Simulation summary

Within HISS, Ca4Cd3Ag (space group Im-3m) is found to have a calculated bandgap of 0.00 eV. A (001) slab of BaNiGe (space group Cmce, orthorhombic) (3.9 Å thick layer) was studied in r2SCAN+rVV10, where its ionization energy equals 4.33 eV.